Computed values

When a surface O atom (bonded to Si, and to Hf of the adsorbate; 0.2 Å below the adsorbate-free surface's top heavy atom) beside the adsorbed product of the step O-H* + HfCp(NMe2)3 → O-Hf(C5H5)(NMe2)2* + HNMe2 on α-cristobalite SiO2(101) with 4.9 single silanols per nm² (coverage 0.61 per nm²) is calculated with HSE06 ΔSCF on r2SCAN+rVV10 geometries (remark: its lab check passed, but had no case like this; the product may have lower forms), the O 1s XPS binding energy referred to the vacuum level of the surface before adsorption and calibrated to a single measured peak is 536.50 eV and the ΔBE(O 1s) vs. the substrate peak is -1.46 eV.